Relaxed structures from a DFT study of Al(CH3)2 adsorbed on Al/Sc-terminated Al3Sc(111) precovered with 8.6 Br per nm²

They can include metastable forms and reference structures, such as a clean host or a free molecule. Learned potentials proposed many of the starting structures, and made any amorphous part.

A slab (Al49Br10C2H6Sc16), relaxed in rev-vdW-DF2 with the first 32 atoms held:
83
Lattice="11.5808 0 0 -5.7904 10.0292 0 0 0 27.5" pbc="T T F"
Sc 0 0 6
Al 2.895 0 6
Sc 5.79 0 6
Al 8.686 0 6
Al -1.448 2.507 6
Al 1.448 2.507 6
Al 4.343 2.507 6
Al 7.238 2.507 6
Sc -2.895 5.015 6
Al 0 5.015 6
Sc 2.895 5.015 6
Al 5.79 5.015 6
Al -4.343 7.522 6
Al -1.448 7.522 6
Al 1.448 7.522 6
Al 4.343 7.522 6
Al 1.448 0.836 8.364
Al 4.343 0.836 8.364
Al 7.238 0.836 8.364
Al 10.133 0.836 8.364
Sc 0 3.343 8.364
Al 2.895 3.343 8.364
Sc 5.79 3.343 8.364
Al 8.686 3.343 8.364
Al -1.448 5.85 8.364
Al 1.448 5.85 8.364
Al 4.343 5.85 8.364
Al 7.238 5.85 8.364
Sc -2.895 8.358 8.364
Al 0 8.358 8.364
Sc 2.895 8.358 8.364
Al 5.79 8.358 8.364
Al 0.012 1.653 10.683
Al 1.458 4.182 10.746
Al 4.313 4.179 10.677
Al 7.262 4.171 10.745
Al -2.92 6.67 10.749
Al 2.893 6.669 10.741
Sc 5.769 6.664 10.75
Al -1.435 9.217 10.676
Al 1.423 9.207 10.737
Al 4.36 9.205 10.747
Al 5.783 1.665 10.754
Sc 8.711 1.669 10.752
Al -1.45 4.203 10.756
Sc -0.014 6.714 10.75
Al -4.349 9.202 10.754
Sc 2.891 1.672 10.868
Al -1.348 2.542 13.01
Al 7.219 2.496 13.034
Al 5.756 4.903 12.983
Al 0.011 5.017 13.035
Al 7.214 7.541 13.048
Al -1.541 7.607 12.986
Al 1.335 2.562 13.123
Al 4.414 2.571 13.146
Al 4.305 7.544 13.053
Al 1.474 7.552 13.053
Al 2.888 9.992 13.059
Sc -0.001 0.011 13.187
Sc 5.775 0.004 13.186
Sc 2.893 5.019 13.188
Sc 8.674 5.021 13.217
Al -2.897 9.924 13.155
Br 8.415 3.053 15.152
Br -1.067 5.741 15.165
Br 7.134 6.241 15.186
Br 9.872 0.005 15.27
Br 5.012 1.58 15.338
Br 3.76 6.473 15.277
Br 0.8 8.549 15.279
Br -4.049 9.965 15.345
Br 1.982 3.544 15.371
H 0.809 6.065 17.635
Br -0.727 2.679 18.026
H 2.718 1.405 18.138
Al 1.383 3.61 18.201
H 2.476 5.942 18.254
H 3.813 2.788 18.403
C 1.451 5.557 18.37
C 2.825 2.37 18.654
H 1.096 5.858 19.37
H 2.82 2.163 19.737

A slab (Al49Br10C2H6Sc16), relaxed in rev-vdW-DF2 with the first 32 atoms held:
83
Lattice="11.5808 0 0 -5.7904 10.0292 0 0 0 27.5" pbc="T T F"
Sc 0 0 6
Al 2.895 0 6
Sc 5.79 0 6
Al 8.686 0 6
Al -1.448 2.507 6
Al 1.448 2.507 6
Al 4.343 2.507 6
Al 7.238 2.507 6
Sc -2.895 5.015 6
Al 0 5.015 6
Sc 2.895 5.015 6
Al 5.79 5.015 6
Al -4.343 7.522 6
Al -1.448 7.522 6
Al 1.448 7.522 6
Al 4.343 7.522 6
Al 1.448 0.836 8.364
Al 4.343 0.836 8.364
Al 7.238 0.836 8.364
Al 10.133 0.836 8.364
Sc 0 3.343 8.364
Al 2.895 3.343 8.364
Sc 5.79 3.343 8.364
Al 8.686 3.343 8.364
Al -1.448 5.85 8.364
Al 1.448 5.85 8.364
Al 4.343 5.85 8.364
Al 7.238 5.85 8.364
Sc -2.895 8.358 8.364
Al 0 8.358 8.364
Sc 2.895 8.358 8.364
Al 5.79 8.358 8.364
Al -0.001 1.674 10.748
Sc 8.668 1.675 10.747
Al -1.476 4.183 10.662
Al 7.232 4.202 10.677
Al 2.921 6.636 10.741
Al -2.897 6.697 10.7
Al -4.372 9.19 10.728
Al 1.381 9.195 10.732
Al 4.363 9.22 10.733
Al 5.802 1.648 10.777
Sc 2.89 1.661 10.776
Al 1.447 4.202 10.775
Al 4.332 4.186 10.789
Sc -0.007 6.668 10.756
Sc 5.811 6.694 10.753
Al -1.454 9.189 10.81
Al -1.447 2.635 12.95
Al 1.379 2.522 13.018
Al 4.389 2.556 13.033
Al 5.89 4.967 13.029
Al -1.571 7.453 13.028
Al 4.321 7.55 13.012
Al 1.505 7.571 12.995
Al 2.888 9.957 12.984
Al 7.224 2.581 13.116
Al -0.066 4.976 13.122
Sc 8.674 5.021 13.073
Al -2.936 9.929 13.061
Sc 11.549 0.02 13.225
Sc 5.798 0.007 13.32
Sc 2.878 5.013 13.312
Al -4.312 7.525 13.332
Br 0.953 1.553 15.226
Br 4.053 6.566 15.22
Br 0.837 8.223 15.237
Br 3.932 10.011 15.207
Br 6.891 1.679 15.326
Br 3.913 3.317 15.27
Br 0.907 4.957 15.331
Br -1.906 9.955 15.261
Br -2.665 4.659 15.74
Br -4.57 7.941 15.939
H 5.767 4.796 17.416
Al 7.936 6.179 17.412
H -1.413 7.437 17.609
C 6.419 5.224 18.193
C -2.13 7.011 18.328
H 6.766 4.395 18.83
H 5.802 5.888 18.82
H -1.589 6.274 18.943
H -2.459 7.824 18.995

A slab (Al49Br10C2H6Sc16), relaxed in rev-vdW-DF2 with the first 32 atoms held:
83
Lattice="11.5808 0 0 -5.7904 10.0292 0 0 0 27.5" pbc="T T F"
Sc 0 0 6
Al 2.895 0 6
Sc 5.79 0 6
Al 8.686 0 6
Al -1.448 2.507 6
Al 1.448 2.507 6
Al 4.343 2.507 6
Al 7.238 2.507 6
Sc -2.895 5.015 6
Al 0 5.015 6
Sc 2.895 5.015 6
Al 5.79 5.015 6
Al -4.343 7.522 6
Al -1.448 7.522 6
Al 1.448 7.522 6
Al 4.343 7.522 6
Al 1.448 0.836 8.364
Al 4.343 0.836 8.364
Al 7.238 0.836 8.364
Al 10.133 0.836 8.364
Sc 0 3.343 8.364
Al 2.895 3.343 8.364
Sc 5.79 3.343 8.364
Al 8.686 3.343 8.364
Al -1.448 5.85 8.364
Al 1.448 5.85 8.364
Al 4.343 5.85 8.364
Al 7.238 5.85 8.364
Sc -2.895 8.358 8.364
Al 0 8.358 8.364
Sc 2.895 8.358 8.364
Al 5.79 8.358 8.364
Al 0 1.674 10.748
Sc 8.668 1.675 10.746
Al -1.475 4.183 10.662
Al 7.232 4.202 10.677
Al 2.921 6.636 10.741
Al -2.897 6.697 10.7
Al -4.372 9.19 10.728
Al 1.382 9.195 10.732
Al 4.363 9.22 10.733
Al 5.802 1.649 10.777
Sc 2.891 1.661 10.776
Al 1.448 4.202 10.775
Al 4.332 4.186 10.789
Sc -0.007 6.668 10.756
Sc 5.811 6.694 10.753
Al -1.454 9.19 10.809
Al -1.447 2.635 12.95
Al 1.379 2.523 13.018
Al 4.39 2.556 13.033
Al 5.89 4.967 13.029
Al -1.571 7.453 13.028
Al 4.321 7.55 13.012
Al 1.506 7.57 12.994
Al 2.888 9.957 12.984
Al 7.224 2.581 13.115
Al -0.066 4.976 13.122
Sc 8.675 5.021 13.073
Al -2.935 9.929 13.061
Sc 11.549 0.02 13.225
Sc 5.799 0.007 13.319
Sc 2.879 5.013 13.312
Al -4.312 7.525 13.331
Br 0.954 1.554 15.226
Br 4.053 6.566 15.22
Br 0.839 8.223 15.236
Br 3.933 10.012 15.207
Br 6.892 1.679 15.326
Br 3.915 3.318 15.271
Br 0.907 4.957 15.331
Br -1.905 9.955 15.261
Br -2.668 4.656 15.739
Br -4.57 7.942 15.937
H 5.792 4.808 17.449
Al 7.957 6.193 17.411
H -1.389 7.453 17.567
C 6.448 5.247 18.216
C -2.093 7.028 18.299
H 5.834 5.92 18.837
H 6.8 4.427 18.862
H -1.541 6.292 18.905
H -2.411 7.841 18.971

A slab (Al49Br10C2H6Sc16), relaxed in rev-vdW-DF2 with the first 32 atoms held:
83
Lattice="11.5808 0 0 -5.7904 10.0292 0 0 0 27.5" pbc="T T F"
Sc 0 0 6
Al 2.895 0 6
Sc 5.79 0 6
Al 8.686 0 6
Al -1.448 2.507 6
Al 1.448 2.507 6
Al 4.343 2.507 6
Al 7.238 2.507 6
Sc -2.895 5.015 6
Al 0 5.015 6
Sc 2.895 5.015 6
Al 5.79 5.015 6
Al -4.343 7.522 6
Al -1.448 7.522 6
Al 1.448 7.522 6
Al 4.343 7.522 6
Al 1.448 0.836 8.364
Al 4.343 0.836 8.364
Al 7.238 0.836 8.364
Al 10.133 0.836 8.364
Sc 0 3.343 8.364
Al 2.895 3.343 8.364
Sc 5.79 3.343 8.364
Al 8.686 3.343 8.364
Al -1.448 5.85 8.364
Al 1.448 5.85 8.364
Al 4.343 5.85 8.364
Al 7.238 5.85 8.364
Sc -2.895 8.358 8.364
Al 0 8.358 8.364
Sc 2.895 8.358 8.364
Al 5.79 8.358 8.364
Al 0.05 1.62 10.713
Sc 2.909 1.671 10.735
Al 5.798 1.673 10.714
Sc 8.725 1.68 10.721
Al 4.303 4.177 10.697
Al 2.899 6.669 10.715
Al -1.445 9.224 10.682
Al 1.419 9.225 10.735
Al -1.479 4.191 10.755
Al 1.451 4.188 10.763
Al 7.247 4.178 10.788
Al -2.887 6.654 10.772
Sc -0.006 6.713 10.789
Sc 5.77 6.666 10.78
Al -4.352 9.178 10.767
Al 4.364 9.226 10.76
Al -1.308 2.548 13.014
Al 7.157 2.459 12.964
Al -0.005 4.973 13.017
Al -4.324 7.533 13.007
Al 4.241 7.566 12.999
Al 1.471 7.653 13.007
Al -2.853 9.954 12.971
Al 8.658 0.046 13.065
Al 1.464 2.499 13.097
Al 4.33 2.604 13.119
Al 5.747 4.908 13.094
Al -1.548 7.593 13.095
Sc 5.733 0.064 13.179
Sc 2.859 5.042 13.187
Sc 0.041 -0.001 13.327
Sc 8.662 4.976 13.325
Br 9.529 3.194 15.24
Br 1.06 4.96 15.225
Br 3.883 6.524 15.217
Br -4.764 8.334 15.246
Br 0.789 8.583 15.233
Br 6.706 4.825 15.33
Br -1.895 6.599 15.301
Br 3.887 9.993 15.284
Br 4.984 1.627 15.597
Br 1.216 1.627 15.701
H -2.398 8.889 17.236
Al 3.134 1.424 17.253
H 3.237 3.987 17.483
C -2.582 9.654 18.005
C 3.181 3.141 18.186
H -3.523 9.393 18.516
H -1.771 9.588 18.748
H 2.281 3.284 18.806
H 4.057 3.202 18.851

A slab (Al49Br10C2H6Sc16), relaxed in rev-vdW-DF2 with the first 32 atoms held:
83
Lattice="11.5808 0 0 -5.7904 10.0292 0 0 0 27.5" pbc="T T F"
Sc 0 0 6
Al 2.895 0 6
Sc 5.79 0 6
Al 8.686 0 6
Al -1.448 2.507 6
Al 1.448 2.507 6
Al 4.343 2.507 6
Al 7.238 2.507 6
Sc -2.895 5.015 6
Al 0 5.015 6
Sc 2.895 5.015 6
Al 5.79 5.015 6
Al -4.343 7.522 6
Al -1.448 7.522 6
Al 1.448 7.522 6
Al 4.343 7.522 6
Al 1.448 0.836 8.364
Al 4.343 0.836 8.364
Al 7.238 0.836 8.364
Al 10.133 0.836 8.364
Sc 0 3.343 8.364
Al 2.895 3.343 8.364
Sc 5.79 3.343 8.364
Al 8.686 3.343 8.364
Al -1.448 5.85 8.364
Al 1.448 5.85 8.364
Al 4.343 5.85 8.364
Al 7.238 5.85 8.364
Sc -2.895 8.358 8.364
Al 0 8.358 8.364
Sc 2.895 8.358 8.364
Al 5.79 8.358 8.364
Al 5.822 1.63 10.698
Al 0.019 1.652 10.728
Sc 8.69 1.69 10.687
Al -1.503 4.182 10.715
Al -2.885 6.638 10.73
Al -4.373 9.191 10.71
Al -1.411 9.219 10.726
Al 4.339 9.241 10.713
Sc 2.908 1.668 10.77
Al 1.471 4.215 10.752
Al 4.308 4.183 10.761
Al 7.228 4.186 10.767
Sc -0.005 6.684 10.765
Al 2.902 6.664 10.76
Sc 5.769 6.705 10.771
Al 1.462 9.211 10.779
Al 7.168 2.408 13.012
Al -1.436 2.507 13.004
Al 1.394 2.518 12.999
Al -0.021 4.917 13.006
Al 5.785 4.973 13.002
Al -1.532 7.499 12.994
Al -4.303 7.555 12.973
Al 1.477 7.592 13.028
Al -2.854 9.95 12.968
Al 8.727 0.052 13.099
Al 4.442 2.534 13.07
Al 4.238 7.62 13.064
Sc 0.008 0.012 13.17
Sc 0.03 10.009 13.237
Sc 8.642 4.937 13.285
Sc 2.875 5.036 13.299
Br 3.926 0.102 15.195
Br 0.786 1.611 15.202
Br 6.693 4.954 15.237
Br 0.888 5.068 15.249
Br -1.979 6.64 15.235
Br 6.641 8.401 15.169
Br 9.392 3.097 15.345
Br 3.737 3.345 15.258
Br 3.82 6.719 15.282
Br 0.954 8.484 15.411
Al 8.046 0.751 15.845
H 5.914 2.242 16.386
H 4.474 9.424 16.4
C 6.642 1.621 16.918
C 3.718 10.015 16.925
H 10.017 0.804 17.46
H 6.091 0.853 17.486
H 7.166 2.267 17.644
H 3.243 9.361 17.677

A slab (Al48Br10Sc16), relaxed in rev-vdW-DF2 with the first 32 atoms held:
74
Lattice="11.5808 0 0 -5.7904 10.0292 0 0 0 27.5" pbc="T T F"
Sc 0 0 6
Al 2.895 0 6
Sc 5.79 0 6
Al 8.686 0 6
Al -1.448 2.507 6
Al 1.448 2.507 6
Al 4.343 2.507 6
Al 7.238 2.507 6
Sc -2.895 5.015 6
Al 0 5.015 6
Sc 2.895 5.015 6
Al 5.79 5.015 6
Al -4.343 7.522 6
Al -1.448 7.522 6
Al 1.448 7.522 6
Al 4.343 7.522 6
Al 1.448 0.836 8.364
Al 4.343 0.836 8.364
Al 7.238 0.836 8.364
Al 10.133 0.836 8.364
Sc 0 3.343 8.364
Al 2.895 3.343 8.364
Sc 5.79 3.343 8.364
Al 8.686 3.343 8.364
Al -1.448 5.85 8.364
Al 1.448 5.85 8.364
Al 4.343 5.85 8.364
Al 7.238 5.85 8.364
Sc -2.895 8.358 8.364
Al 0 8.358 8.364
Sc 2.895 8.358 8.364
Al 5.79 8.358 8.364
Al -1.474 4.176 10.665
Al 7.239 4.204 10.67
Al 2.913 6.638 10.736
Al -2.878 6.668 10.668
Sc 0 6.668 10.749
Sc 5.805 6.7 10.749
Al 1.394 9.202 10.733
Al 4.372 9.237 10.739
Al 0.001 1.648 10.775
Sc 2.894 1.675 10.767
Al 5.806 1.662 10.771
Sc 8.665 1.683 10.752
Al 1.448 4.2 10.775
Al 4.322 4.192 10.778
Al -4.363 9.19 10.772
Al -1.428 9.209 10.78
Al 1.362 2.518 13.028
Al -1.441 2.609 12.971
Al 4.386 2.575 13.03
Al 5.863 4.964 12.976
Al -1.538 7.485 12.97
Al 4.27 7.539 12.986
Al 1.49 7.581 12.991
Al -2.868 9.966 13.03
Al 2.907 9.968 12.995
Al 7.211 2.588 13.093
Al -0.063 4.966 13.102
Sc 8.68 5.019 13.12
Al -4.266 7.508 13.097
Sc 5.807 0.034 13.313
Sc 2.855 5.02 13.312
Sc 5.802 10.001 13.312
Br 9.65 0.132 15.218
Br 3.985 6.613 15.213
Br 0.837 8.289 15.22
Br 0.93 1.681 15.257
Br 6.832 1.767 15.315
Br 3.879 3.366 15.255
Br 0.851 5.036 15.32
Br 6.795 8.248 15.318
Br -1.925 9.999 15.256
Br -2.884 5.011 15.606
